unsupported 6-cation-layer ZrO₂ (100) slab cleaved from the antipolar Pbca phase, (a, b, c) = (10.1, 5.3, 5.1) Å for indexing, bare slab in a (1 × 2) simulation cell by r2SCAN+rVV10 (remark: not checked against measurements; the k-mesh can miss a band edge) -> Eea relative to the bulk conduction-band edge (mean of both sides) 3.41 eV
a free-standing (001) film of 6 cation layers cut from brookite (Pbca) TiO2, indexed on a 9.2 × 5.4 × 5.1 Å cell, with 5 HF taken up on each face per 50 Å² cell by one-shot HSE06 on r2SCAN+rVV10 orbitals and geometries (remark: not checked against measurements; some molecules are loosely bound and turn easily; sensitive to the arrangement of H; one-shot gaps come out too wide in this compound; the k-mesh can miss a band edge) -> χ (mean of both faces) 4.12 eV, calculated band gap (counting any surface states) 4.3 eV
a free-standing (001) film of 8 cation layers cut from antipolar orthorhombic (Pbca) Hf0.5Zr0.5O2, indexed on a 10.0 × 5.2 × 5.1 Å cell, Hf and Zr in alternate planes, bare by r2SCAN+rVV10 (remark: not checked against measurements; the k-mesh can miss a band edge) -> Eea relative to the bulk conduction-band edge (mean of both sides) 2.78 eV
unsupported 6-cation-layer HfO₂ (100) slab cleaved from the antipolar Pbca phase, clean surfaces, biaxial strain ε = -3%, indices of the 10.0 × 5.2 × 5.0 Å bulk cell by one-shot HSE06 on r2SCAN+rVV10 orbitals and geometries (remark: not checked against measurements; it may have no barrier to the lower form; only metastable; the k-mesh can miss a band edge) -> Eea relative to the bulk conduction-band edge (mean of both sides) 2.81 eV